With HSE06-D3(BJ)//r²SCAN+rVV10, we obtain for the reaction Cl* + H* → HCl(g) (recombinative desorption) at the two atoms of one dimer (Si-Cl and Si-H) on otherwise clean Si(001)-2×1, calculated in a cell of four dimers (1.18 nm² cell) (remark: r2SCAN+rVV10 missed its lab check on barriers; no saddle was found) a forward reaction barrier, E_a,fwd of 2.85 eV.

With optB88-vdW//r²SCAN+rVV10, we obtain for the reaction C2H5O* + H2O → EtOH + OH* at a full inhibitor layer of ethanol (bound by EtOH + OH* → C2H5O* + H2O; 3.4 per nm²) on amorphous SiO₂ with 4.1 OH/nm² (1.45 nm² cell) (remark: r2SCAN+rVV10 missed its lab check on layers' densities and losses; a lower path may exist; one patch of a glass that a learned potential made; the slab has a lower form) an E_a from the adsorbed state of 1.55 eV and an E_TS relative to the separated reactants of 0.94 eV.